First-principles data

We ran r2SCAN ΔSCF on F on O's site in cubic Sc2O3 (Ia-3) (charge -1, atom: Sc with 5 O at 2.04 to 2.26 Å and 1 F at 2.60 Å, 2.6 Å from the defect) (remark: such values missed their lab check, which had only other elements) and found that its core-level Sc 2p binding-energy shift (relative to the same site in the perfect crystal) is -2.37 eV, its core-level Sc 2p binding-energy shift (relative to the mean over Sc's sites in the perfect crystal) is -2.40 eV, its initial-state part of the Sc 2p shift (relative to the same site in the perfect crystal) is -1.16 eV and its final-state (screening) part of the Sc 2p shift (relative to the same site in the perfect crystal) is -1.21 eV.